{"formula": "the aqueous reaction SiF3(SiF3) + H2O → SiHF3 + SiF3(OH)", "case": "undissociated molecules at 1 mol/L in pure water, no explicit solvent", "xc": "DLPNO-CCSD(T)/CBS//B3LYP-D4 plus ωB97M-V/SMD solvation", "remark": "checked against only a few measurements", "G(products) − G(reactants) at 25 °C [kJ mol⁻¹]": -155.6}
{"formula": "BPSG with an atomic ratio B:P:Si = 3:2:14 (modeled as Si28B6P4O75)", "case": "reaction P=O + H2 → P(H)-OH of one molecule with one P=O bond, at one 1.46 Å bond picked for a low transition state, with the attacked P bonded to O at 1.46, O at 1.56, O at 1.57 and O at 1.58 Å, and the double bond's O to 1 P", "xc": "PBE0-D3(BJ) on r2SCAN+rVV10 geometries", "remark": "the same calculation in r2SCAN+rVV10 missed its lab check on reaction energies; the glass is a bond-switching model", "E(product) − E(empty glass) − E(free molecule) [eV]": 0.25}
{"formula": "perovskite SrTiO3 with 2 Na substituting for Sr and 1 O vacancy per 8 formula units", "case": "most stable configuration found, fully relaxed, P1 symmetry, pseudocubic a ≤ b ≤ c, clamped single-domain values at 0 K", "xc": "r2SCAN+rVV10 with PBEsol's Born charges and ε∞", "remark": "this method missed its lab check; seems to include a switch that may be irreversible; the cell is polar, so this may be a frozen ferroelectric's response; its symmetry isn't settled; its force constants are noisier than usual; omits the quantum motion that keeps real SrTiO3 non-polar", "induced polarization along the a axis at 1 MV/cm for the softer field polarity [μC/cm²]": 18.76, "ESD at 1 MV/cm along a (softer bias polarity) [J/cm³]": 5.56}
{"formula": "aqueous conversion of [Hf(C6H4O2)2(H2O)3] (distorted pentagonal bipyramidal, singlet, ligand bound by 4 phenolic O) to [Hf(C6H4O2)(C6H5O2)(OH)(H2O)3] (pentagonal bipyramidal, singlet, ligand bound by 3 phenolic O, protonated at phenolic O)", "case": "balanced by liquid water; ligand, in any protonation state: catecholate", "xc": "ωB97M-V/SMD//B3LYP-D4 with no outer waters", "remark": "not checked against measurements", "ΔG⦵ at 25 °C [kJ mol⁻¹]": 12.2}
{"formula": "Si", "sg": "Fd-3m", "case": "interstitial Pt at the 90° Shockley partial, Burgers vector 1/6⟨112⟩, line along ⟨110⟩, glide plane (111), core structure: glide set, with the double-period reconstruction, one defect per 15.4 Å of line", "xc": "HSE06 on r2SCAN geometries", "remark": "not checked against measurements", "lowest-formation-energy charge state in the dislocation core, EF at midgap [e]": 0.00, "thermodynamically stable defect charge state in bulk, midgap Fermi level [e]": 0.00}
{"formula": "a-In-Ga-O (cation ratio In:Ga = 1:1)", "case": "In atom (with a share of the trapped electrons; neighbours O at 2.11, 2.16, 2.19 and 2.44 Å; nearest metal Ga at 2.57 Å; 1.87 Å from the defect) at an O vacancy with one H 2.4 Å away (charge -1; as H on metal; the missing O was bonded to 1 In and 2 Ga; the metals nearest to the vacant site are Ga at 1.3 Å, In at 1.9 Å, Ga at 2.2 Å, Ga at 3.6 Å and In at 3.6 Å)", "xc": "HSE06 ΔSCF on r2SCAN geometries", "remark": "not checked against measurements; a learned potential made the glass; metals trap two of the electrons, and in HSE06 such forms are almost never as stable as charge +1; without the cell's charged background, about 0.2 eV higher per unit of positive charge", "ΔBE(In 3d) relative to the In mean in the defect-free film [eV]": -0.51}
{"formula": "hydroxylated m-HfO2(-111) surface (OH coverage: 2.3 nm⁻² terminal, 2.3 nm⁻² bridging)", "case": "band of the bend of OH bonded to two Hf (the 2nd highest in wavenumber of 4 such; one mode per cell) at the reacting site after the step O-HfCl3* + H2O → O-HfCl2(OH)* + HCl (earlier: HfCl4 binds at O-H and loses Cl as HCl), cell covering 1.3 square nanometres", "xc": "PBEsol", "remark": "not checked against measurements; the product may have lower forms; rough, from few k-points", "in-plane IR intensity per cell (x + y) [km/mol]": 270}
{"formula": "reaction of Ti(OH)3F with H2O to form Ti(OH)4 and HF in the gas phase", "xc": "ωB97X-D3(BJ)", "molar reaction entropy ΔrS at T = 298 K and p = 1 bar [J/(mol K)]": -6.9, "change in zero-point energy on reaction [kJ mol⁻¹]": -3.6}
{"formula": "α-cristobalite SiO2(101) with 4.9 single silanols per nm²", "case": "reaction O-Al(acac)2* + H2O + H2O → O-Al(OH)(acac)* + Hacac + H2O (co-reactant's ligand exchange; following O-H* + Al(acac)3 → O-Al(acac)2* + Hacac; the grafted Al is bonded to one O of the surface), 1.63 nm² cell", "xc": "r2SCAN+rVV10", "slab HOMO energy vs. vacuum before reaction [eV]": -5.92, "vacuum-referenced LUMO level of the slab prior to the reaction [eV]": -2.49, "E_HOMO − E_vac of the slab after the reaction step with any gaseous product removed [eV]": -6.54, "vacuum-aligned lowest empty level of the slab after reaction and purge of any gaseous product [eV]": -2.67}
{"formula": "α-Al2O3", "sg": "R-3c", "case": "Si on Al's site next to interstitial O, charge 0, spin 1/2, about C1 symmetry, nucleus: Al with 7 O at 1.87 to 2.15 Å, 1.87 Å from the atom with the most spin", "xc": "HSE06", "remark": "this charge is never the stable one; the isotropic part lacks core polarization", "aluminum-27 A-tensor principal value closest to zero [MHz]": -29.4, "intermediate-magnitude principal component of A(²⁷Al) [MHz]": -31.1, "largest-magnitude principal value of the ²⁷Al hyperfine tensor [MHz]": -32.8}
{"formula": "AlN(0001), with three F for every four top Al atoms", "case": "surface F atom (bonded to Al, and to Si of the adsorbate; 0.1 Å below the adsorbate-free surface's top heavy atom) beside intact adsorbed SiCl4, coverage 1.00 per nm²", "xc": "PBEsol ΔSCF on r2SCAN+rVV10 geometries", "remark": "its lab check passed, but had no case like this; the slab has an unscreened polarization field; the slab's own field lowers the top's lines by roughly 0.55 eV against the substrate's; at best metastable, as a reacted form is lower; a bond of the surface opens", "EB(F 1s) (adsorbate-free surface E_vac = 0, calibrated to one experimental line) [eV]": 694.49}
{"formula": "a-Ga-Zn-O (cation ratio Ga:Zn = 1:2)", "case": "Zn atom (bonded to 4 O; 2.73 Å from the defect) at an O vacancy holding one H (charge -1; as H on metal; the missing O was bonded to 4 Zn; nearest metals Zn at 1.8 Å, Zn at 1.8 Å, Zn at 2.0 Å, Zn at 2.2 Å and Ga at 3.1 Å)", "xc": "r²SCAN", "remark": "not checked against measurements; a learned potential made the glass; it may ionize in a larger cell; metals trap two of the electrons, and in HSE06 such forms are almost never as stable as charge +1; without the cell's charged background, about 0.2 eV higher per unit of positive charge; with the core hole its sign may differ", "initial-state Zn 1s core-level shift (CLS) from the mean Zn binding energy in the defect-free film [eV]": 0.02, "Zn 1s binding energy shift in the initial-state approximation, relative to the same atom without the defect [eV]": -0.12}
{"formula": "a-In-Ga-O (cation ratio In:Ga = 1:2)", "case": "O atom (bonded to 2 Ga; 2.62 Å from the defect) at an O vacancy holding two H (charge 0; as two H on metals; the missing O was bonded to 3 Ga; nearest metals Ga at 1.9 Å, Ga at 2.3 Å, Ga at 2.4 Å, Ga at 2.9 Å and Ga at 3.0 Å)", "xc": "LAK on r2SCAN geometries", "remark": "such values missed their lab check; a learned potential made the glass", "¹⁷O quadrupolar coupling constant C_Q [MHz]": -6.93}
{"formula": "amorphous Ga2O3 (a-Ga2O3)", "case": "Ga atom (bonded to 4 O at 1.78 to 1.93 Å), quenched, defect-free, sample ID 7", "xc": "LAK on r2SCAN geometries", "remark": "such values missed their lab check; a learned potential made the glass", "C_Q (e²qQ/h) of ⁷¹Ga [MHz]": 24.9}
{"formula": "InAlP2 (P-4m2) with Si on 12.5% of the Al sites (1.4×10²¹ cm⁻³)", "case": "ordered alloy, periodic array of neutral dopants, at the undoped r2SCAN lattice, no spin-orbit coupling", "xc": "r²SCAN", "remark": "the same calculation in HSE06 missed its lab check", "optical effective mass m*_opt from rigidly filling the undoped host's conduction band with as many electrons [m0]": 0.446, "unscreened plasma energy of the undoped host in the rigid-band approximation at the same electron concentration [eV]": 2.05}
{"formula": "monoclinic ZrO2", "sg": "P21/c", "case": "Cl on O's site next to Nb on Zr's site, charge -1, spin 1/2, on the O site with 3 Zr at a mean 2.09 Å, about C1 symmetry, nucleus: Zr with 7 O at 2.06 to 2.30 Å, 3.4 Å from the atom with the most spin", "xc": "DD-PBE0 on HSE06 geometries", "remark": "not checked against measurements; the sign means little, as η is near 1", "quadrupole interaction constant eQV_zz/h for zirconium-91 [MHz]": -22.9}
{"formula": "CSi", "sg": "P63mc", "case": "Al on Si's site at the Si core of the Frank partial of vacancy type, 4H, 1/4[0001] Burgers vector, ⟨11-20⟩ line, (0001) fault, lowest core configuration found, one defect per 12.3 Å of dislocation line", "xc": "r²SCAN", "remark": "this method missed its lab check in Si; the clean core has a lower form, which was corrected for", "defect–dislocation interaction energy at EF = Eg/2 above the VBM, attraction counted as positive, charge 0 at the core and -1 in bulk [eV]": 0.65, "binding energy to the dislocation in charge state -1 (positive = attractive) [eV]": 0.66}
{"formula": "reaction Ru(Me-amd)* + H* → Ru* + HMe-amd* on Al/Ru-terminated RuAl(110)", "case": "HMe-amd: N,N'-dimethylacetamidine, Me-amd: N,N'-dimethylacetamidinate", "xc": "harmonic transition-state theory on RPBE//rev-vdW-DF2", "remark": "the saddle is only one stage's, and another may be higher; DFT didn't follow the whole path", "base-10 logarithm of the per-site forward rate constant in s⁻¹ at 200 °C and unit coverages": -13.9, "base-10 logarithm of the per-site forward rate constant in s⁻¹ at 300 °C and unit coverages": -9.5, "base-10 logarithm of the per-site forward rate constant in s⁻¹ at 400 °C and unit coverages": -6.4, "base-10 logarithm of the per-site reverse rate constant in s⁻¹ at 300 °C and unit coverages": 4.4}
{"formula": "a-In-Zn-O (cation ratio In:Zn = 1:5)", "case": "O atom (bonded to 1 In and 2 Zn at 1.94 to 2.15 Å), quenched, defect-free, sample ID 5", "xc": "LAK on r2SCAN geometries", "remark": "such values missed their lab check; a learned potential made the glass", "¹⁷O quadrupolar coupling constant C_Q [MHz]": 2.24}
{"formula": "hydroxylated rutile SnO2 (110) surface with terminal and bridging OH densities of 4.7 and 4.7 nm⁻² respectively", "case": "reaction O-GaEt2* + H2O → O-GaEt(OH)* + C2H6 (co-reactant's ligand exchange; following O-H* + GaEt3 → O-GaEt2* + C2H6; the grafted Ga is bonded to one O and one OH of the surface), cell cross-section 1.29 nm² parallel to the surface", "xc": "transition-state theory on rev-vdW-DF2//r2SCAN+rVV10", "remark": "r2SCAN+rVV10 missed its lab check on barriers; sensitive to the slab's thickness", "log10 of the rate in s⁻¹ per unoccupied site for gas-phase reactant at 1 Torr crossing the barrier at 100 °C": -5.0, "log10 of the rate in s⁻¹ per unoccupied site for gas-phase reactant at 1 Torr crossing the barrier at 200 °C": -3.6, "log10 of the rate in s⁻¹ per unoccupied site for gas-phase reactant at 1 Torr crossing the barrier at 300 °C": -2.6, "log10 of the rate in s⁻¹ per unoccupied site for gas-phase reactant at 1 Torr crossing the barrier at 400 °C": -1.9, "lg(k/s⁻¹), adsorbed state → TS, at 100 °C": -3.2, "lg(k/s⁻¹), adsorbed state → TS, at 200 °C": 0.1}
{"formula": "a single In adatom at an A step (with a square microfacet) of Ag(111)", "xc": "PBEsol", "adatom energy at the step bottom relative to the terrace [eV]": -0.571}
{"formula": "gaseous ReO2(NH2)", "case": "name: amidodioxorhenium", "xc": "binary-encounter-Bethe (BEB) theory on G0W0 levels//ωB97X-D3(BJ)", "remark": "not checked against measurements", "σ_max (total electron-impact ionization) [Å²]": 10.8, "electron energy E_max at peak ionization cross section [eV]": 84}
{"formula": "GaAs (110) surface, bare before adsorption, with 2.2 × 10¹⁴ O atoms/cm² adsorbed", "case": "removal of one surface atom as AsO(g), simulation cell with a 1.35 nm² cross-section parallel to the surface", "xc": "HSE06//r2SCAN+rVV10", "remark": "not checked against measurements; a rebuilt layer, which a real surface needn't reach; an upper bound", "ΔE_removal at the most favorable site found, with any ligands drawn from the surface [eV]": 4.40}
{"formula": "reactant complex of the gas-phase protolysis RuOF4 + (CH3)2NNH2 → RuO(CH3N(CH3)NH)F3 + HF", "case": "singlet spin state", "xc": "PW6B95-D3(BJ)//ωB97X-D3(BJ)", "remark": "not checked against measurements", "H − H(separated reactants) at 298 K [kJ mol⁻¹]": -123.9}
{"formula": "vacant Ga site near the interface of pseudomorphic Al0.5Ga0.5N on GaN(0001)", "case": "1.6 Å into Al0.5Ga0.5N from interface 1, Ga-face (0001) GaN against Al0.5Ga0.5N, site bonded to 4 N", "xc": "HSE06", "remark": "one site in one model; the defect moves or rebonds away from this site", "M_tot (spin) for charge state +2 [Bohr magnetons]": 1, "shortest N-N distance across the vacancy in charge state +2 [Å]": 1.43, "largest local magnetic moment by Hirshfeld analysis, on N, charge state +2 [Bohr magnetons]": 0.59}
{"formula": "decomposition of *SiH3SiHSiH3 to *SiH3SiH and *SiH3 over ScSi(010) terminated by both Sc and Si (lattice constants c < a < b)", "xc": "RPBE//rev-vdW-DF2", "remark": "not checked against measurements", "reaction energy relative to isolated adsorbed species, without coadsorbate interactions [eV]": -0.51}
{"formula": "SiH2I adsorbed on Si-terminated CoSi2(111) precovered with 3.6 CO per nm²", "case": "1.12 nm² cell", "xc": "RPBE//rev-vdW-DF2", "remark": "the same calculation in rev-vdW-DF2 missed its lab check on clean surfaces", "formation energy relative to SiH4(g), HI(g) and H2(g) [eV]": -0.57, "weakening of adsorption relative to the clean surface (positive if weaker) [eV]": 0.51}
{"formula": "antipolar orthorhombic (Pbca) HfO2 with Ba on 6.25% of the cation sites and Ta on 12.5% of the cation sites", "case": "stress-free, one quasi-random Hf26Ta4Ba2O64 cell", "xc": "r²SCAN", "remark": "not checked against measurements", "short lattice constant of the pseudocubic cell [Å]": 5.042, "second-longest pseudocubic lattice parameter [Å]": 5.100, "longest pseudocubic lattice parameter [Å]": 5.265}
{"formula": "reaction MoO2(acac)2* → MoO2(acac)* + acac* on Mo(110) precovered with 1.1 acac per nm²", "case": "1.75 nm² cell, acac: acetylacetonate", "xc": "rev-vdW-DF2", "remark": "this method missed its lab check on clean surfaces' barriers; the barrier may be far too high, as the path may not begin at the reactant's lowest pose; the search may have missed a lower arrangement of the layer", "apparent activation energy relative to the gas-phase reactant [eV]": -5.69}
{"formula": "NTi", "sg": "Fm-3m", "case": "kink in the step along [010] on the (100) surface, non-reconstructed vicinal (13 -1 3), kinks 6.3 Å apart, terraces 9.1 Å wide, N-rich kink (ΔN_N = +0.5 vs. crystal plus terraces), N site with CN = 4 (cutoff 2.53 Å)", "xc": "PBEsol", "displacement Δz from the ideal bulk site along the outward normal of the vicinal surface [Å]": 0.01, "mean bond-length relaxation (d − d_bulk)/d_bulk [%]": -2.2}
{"formula": "bilayer ZnBr2 on ZrS2 (CdI2-type, parallel, AbC BcA)", "case": "stacking written from the bottom layer up, anion sites capitalized, lattice mismatch fully accommodated by strain", "xc": "rev-vdW-DF2", "remark": "not checked against measurements; sensitive to the choice of valence shells", "stacking energy relative to AbC AbC [meV per unit cell]": 12.34, "vertical distance between the nearest atomic planes of adjacent layers [Å]": 3.165}
{"formula": "Ge", "case": "tungsten on a lattice site, at the measured lattice, charge -1, spin 1/2, about D2d symmetry, nucleus: W with 4 Ge at 2.44 to 2.45 Å, part of the defect and with the most spin", "xc": "r2SCAN on HSE06 geometries", "remark": "transition-metal guests' couplings missed their lab check; the orbital term is left out, and may be large; the isotropic part lacks core polarization; in a test radical the isotropic part was over 25% off the all-electron value", "anisotropic ¹⁸³W hyperfine coupling constant b (A∥ = a + 2b) [MHz]": 12.0}